Calculated properties

We ran r2SCAN+rVV10 on an F atom (bonded to C, and to Zr of the surface; F-C 1.44 Å, F-surface Zr 2.56 Å; one of 2 alike) of intact adsorbed hexafluorobutadiene on clean (-111)-oriented monoclinic ZrO2 surface (areal coverage of 0.75 per square nanometer) (remark: at best metastable, as a reacted form is lower) and found that its vertical distance above the highest heavy atom of the adsorbate-free surface is 1.3 Å. When an F atom (in C4F5; bonded to C; F-C 1.35 Å) of reacted hexafluorobutadiene (split into C4F5 (on Si) and F (on Si)) on Si(100)-(2×1) with the dangling bond of every dimer atom saturated by one F (areal coverage of 0.85 per square nanometer) is calculated with r2SCAN+rVV10 (remark: other products may be lower), the vertical distance above the highest heavy atom of the adsorbate-free surface is 0.9 Å. We ran r2SCAN+rVV10 on an F atom (bonded to C; F-C 1.30 Å; one of 4 alike) of intact adsorbed hexafluorobutadiene on amorphous Al2O3 with 7.2 F atoms/nm² (areal coverage of 0.90 per square nanometer) (remark: one small patch, and a learned potential made the glass; the surface is metastable, as it has a lower form) and found that its vertical distance above the highest heavy atom of the adsorbate-free surface is 0.1 Å. When an N atom (in C6H18N3Sn; bonded to 2 C and Sn, and to Si of the surface; N-C 1.48 to 1.49 Å, N-Sn 2.39 Å, N-surface Si 1.86 Å) of reacted Sn(NMe2)4 (split into C6H18N3Sn (on Ni and Si) and C2H6N (on Si)) on clean NiSi(010) (Pnma setting, b the shortest axis) (areal coverage of 0.44 per square nanometer) is calculated with r2SCAN+rVV10 (remark: the thin slab distorts; the surface is metastable, as it has a lower form; other products may be lower), the vertical distance above the highest heavy atom of the adsorbate-free surface is 1.9 Å. We ran r2SCAN+rVV10 on a C atom (bonded to O and Mo; C-O 1.21 Å, C-Mo 1.95 Å; one of 2 alike) of intact adsorbed Mo(CO)6 on clean AlN(10-10) slab (areal coverage of 1.08 per square nanometer) (remark: a bond of the surface opens) and found that its vertical distance above the highest heavy atom of the adsorbate-free surface is 2.5 Å. We ran r2SCAN+rVV10 on an O atom (bonded to C; O-C 1.18 Å; one of 2 alike) of intact adsorbed dicobalt hexacarbonyl tert-butylacetylene on clean RuAl(110) slab (areal coverage of 1.00 per square nanometer) (remark: partly dissociated, with a bond stretched by over 18%; at best metastable, as a reacted form is lower) and found that its vertical distance above the highest heavy atom of the adsorbate-free surface is 2.8 Å.